1. Cd<sub>4</sub>BeTe<sub>5</sub> [#160]: MACE-MPA-0+D3(BJ) (machine-learned potential) B<sub>0</sub> 44 GPa
2. CaLaS<sub>2</sub> [#166]: DFT (PBEsol) θ<sub>D</sub> from the mean sound velocity 359.7 K
3. TiRu5 [Cmmm]: DFT (PBEsol) electronic DOS in a window of about ±0.2 eV centered on the Fermi energy 1.056 states/eV per atom
4. Mg<sub>4</sub>Cu<sub>3</sub>In [#123]: PET-OMAD-S (machine-learned potential) (remark: doubtful: it relaxed to a cell whose proportions differ from the given one's by over 8%) atomic volume 16.7 Å3/atom